First-principles data

r2SCAN predicts that the (212) surface of ZrZn2Al [P4/mmm] has a work function of 4.05 eV.